tetragonal AgBrCl5InRb2 (space group I4mm, no. 107) by revPBE+D3(BJ) (remark: doubtful: the cell and its end members may not have kept one structure) → enthalpy of mixing ΔH_mix from the Fm-3m end members Rb2AgInBr6 and Rb2AgInCl6 2.804 meV/atom